DFT results

DFT-PBEsol run on Th₃B₂C₃ in P2/m, No. 10 finished: volumetric mass density = 10.13 g/cm³, N(E_F) = 0.33 per eV per atom [experimental value: density 9.94 g/cm³ (from unit cell)]
DFT-r2SCAN run on GdCl₃ in Cmcm, No. 63 finished: volumetric mass density = 4.31 g/cm³, cohesive energy (E_coh) = 4.58 eV atom⁻¹ [experimental value: density 4.515 g/cm³ (orthorhombic, 298 K, X-ray density)]
DFT-PBE run on Ni₃Sc₃As₂S in P6̄2m, No. 189 finished: volumetric mass density = 6.05 g/cm³, energy above the convex hull of competing phases = 117 meV atom⁻¹, cohesive energy (E_coh) = 4.94 eV atom⁻¹, N(E_F) = 0.47 per eV per atom
DFT-r2SCAN run on Sn₂Ni₂Sr in I4/mmm, No. 139 finished: volumetric mass density = 6.83 g/cm³, energy above the convex hull of competing phases = 35 meV atom⁻¹, cohesive energy (E_coh) = 3.91 eV atom⁻¹, N(E_F) = 0.61 per eV per atom